Formula	Symmetry	Case	Method	Calculated direct band gap [eV]	experiment
GeSn$_{3}$S$_{7}$Se	R3m, rhombohedral	cell parameters taken from HfSn$_{3}$S$_{7}$Se	DFT (r2SCAN)	1.054	-
Ba2Hf2ZrO8	C2/m	-	GW (G₀W₀@r2SCAN)	6.031	-
In$_{2}$Ga$_{3}$As$_{5}$	Imm2, orthorhombic	-	GW (G₀W₀@HSE06)	1.010	Ga0.6In0.4As (alloy, F-43m): band gap 0.9 eV (polycrystal, direct, n-type, extrapolated to 0 K, optical absorption)
Ba$_{3}$As$_{2}$O$_{8}$	R-3m, rhombohedral	-	rSCAN	5.251	-